{"formula": "Pt3SeS5", "sg": "R3", "case": "2D sheet, number of layers: 1", "xc": "PBE+D3(BJ)", "avg. NN distance rNN [Å]": 2.405, "geometric thickness (center to center of the outermost atoms) [Å]": 2.627, "unit-cell parameter a [Å]": 6.173}
{"formula": "InGaBAs3", "sg": "P3m1", "case": "(11-20)-oriented surface, d_slab = 5.8 Å", "xc": "DFT-PBEsol", "avg. NN distance rNN [Å]": 2.254, "slab thickness d between the centres of the outermost atoms [Å]": 4.953, "min. internuclear distance [Å]": 1.778}
{"formula": "ordered Hf0.5Zr0.5N", "sg": "Pmmn", "case": "(001)-oriented surface, d_slab = 5.5 Å", "xc": "DFT-PBE", "avg. NN distance rNN [Å]": 2.203, "slab thickness d between the centres of the outermost atoms [Å]": 4.063, "min. internuclear distance [Å]": 2.187}
{"formula": "ilmenite LiNbO3", "case": "(0001)-oriented surface, d_slab = 18.5 Å", "xc": "DFT (LDA)", "avg. NN distance rNN [Å]": 1.914, "slab thickness d between the centres of the outermost atoms [Å]": 16.83, "min. internuclear distance [Å]": 1.877}